formula  space group  case  functional  work function Φ [eV]
VPd2Cu  P4/mmm  (110) surface, 3.8 Å film  DFT-LDA  4.73